Computed values

DFT-r2SCAN predicts that the (100) facet of Cl6Cs2HgPd (space group I4/mmm, no. 139) (14.8 Å thick) has an electron affinity of 4.96 eV.

HSEsol gives Hf substituting for Ta (8-fold site) in Ta4Al3 (space group P6/mmm) (1 in 16) a density of states within about 0.4 eV of the Fermi level of 0.551 states/eV per atom.

DFT-r2SCAN predicts that Ti substituting for In in zinc-blende indium phosphide (space group F-43m, no. 216) (1/16 substitution) has a net spin moment of the cell of 1 μB and a largest spin moment on one atom of 0.777 μB.

DFT-HSE06 gives a neutral Sb-on-V antisite in VSbO5 (space group C2/c) (28-atom cell, from the pure elements) (remark: doubtful: it includes the strain energy of another functional's geometry) a formation energy of 4.96 eV.

r2SCAN+rVV10 predicts that Cu substituting for Fe in AlFeGe (space group P42/mmc, no. 131) (1/8 substitution) has a density of states within about 0.4 eV of the Fermi level of 0.523 states/eV per atom.

DFT-r2SCAN gives As substituting for Ge in Fe2Ge2Y (space group I4/mmm, no. 139) (As doping level: 25%) a density of states within about 0.4 eV of the Fermi level of 0.758 states/eV per atom, a spin polarisation near the Fermi level of -41.16 %, a net spin moment of the cell of 8.02 μB and a largest spin moment on one atom of 2.136 μB.

DFT (LDA) gives the (10-10) surface of MgPb3S2Se2 (space group R-3m) (4.7 Å film) an electron affinity of 3.58 eV.

HLE16 gives a neutral W vacancy (next to 3 S and 3 Se) in W2SSeTe2 (space group P3m1) (24-atom cell) (remark: doubtful) a net spin moment of the cell of 0.458 μB and a largest spin moment on one atom of 0.136 μB.

AM05 gives the (101) facet of AuIn4Ni (space group P4/mmm, no. 123) (7.3 Å thick) (remark: doubtful: it includes the strain energy of another functional's geometry) a surface energy of 0.82 J/m2.

DFT-PBEsol gives Er substituting for Sn in ordered chalcopyrite zinc tin phosphide (1/8 substitution) (remark: doubtful) a net spin moment of the cell of 2.679 μB and a largest spin moment on one atom of 2.659 μB.

DFT-HSE06 predicts that the neutral C interstitial in BGe2Ru2Sr (space group P4/mmm, no. 123) (24 atoms/cell) has a density of states within about 0.4 eV of the Fermi level of 0.170 states/eV per atom.

DFT-HSE06 gives a neutral native Se interstitial in Be2SSe4Zn3 (space group I-4m2, no. 119) (50 atoms/cell) a calculated widest gap near the Fermi level of 2.880 eV and a calculated gap between filled and empty levels of 2.880 eV.

DFT-r2SCAN predicts that the neutral H interstitial in Ge2HfO8Ti (space group Imm2, no. 44) (24 atoms/cell) (remark: doubtful) has a net spin moment of the cell of 1 μB and a largest spin moment on one atom of 0.446 μB.

DFT-HSE06 gives the (110) facet of InSnZn (space group F-43m, no. 216) (9.3 Å thick) a calculated band gap of 0.00 eV.

DFT-r2SCAN gives AsGa4P2Sb (space group Pm, no. 6) a bulk modulus of 73 GPa.

DFT (LDA) predicts that Sb substituting for Cd in CdMg2Se4Zn (space group P3m1, no. 156) (1/4 substitution) (remark: doubtful: the moment doesn't fit the electron count, so bands are partly filled on this k-mesh) has a net spin moment of the cell of 0.653 μB and a largest spin moment on one atom of 0.456 μB.

MACE-MPA-0 (machine-learned potential) predicts that Na2HgSe2 (space group I4/mmm) has a formation energy of -0.76 eV/atom.

DFT-HSE06 gives the (010) facet of AsIn6Sb5 (space group Amm2, no. 38) (8.9 Å thick) a density of states within about 0.2 eV of the Fermi level of 0.376 states/eV per atom.

r2SCAN-L predicts that Hf2NiSi3 (space group Fmmm) has a density of states within about 0.4 eV of the Fermi level of 0.261 states/eV per atom.

DFT-r2SCAN gives C2CeCo (space group Cc, no. 9) a volume of 12.5 Å³/atom.

DFT-r2SCAN gives a neutral Al-site vacancy (site 3 of 3) in Al8CoZr2 (space group P4/mmm, no. 123) (33 atoms/cell) a density of states within about 0.4 eV of the Fermi level of 0.339 states/eV per atom.

DFT-PBEsol gives Al3GaN3P (space group Cm, no. 8) a density of states within about 0.4 eV of the Fermi level of 0.043 states/eV per atom.

DFT-r2SCAN gives CrTi2ZrN4 (space group P4/mmm) a density of states within about 0.4 eV of the Fermi level of 0.412 states/eV per atom, a spin polarisation near the Fermi level of 3.25 % and a largest spin moment on one atom of 2.707 μB.

PET-MAD-S 1.6 (machine-learned potential) predicts that the (11-20) facet of C4NbTa2V (space group R-3m, no. 166) (4.6 Å thick) has a surface energy of 3.74 J/m2.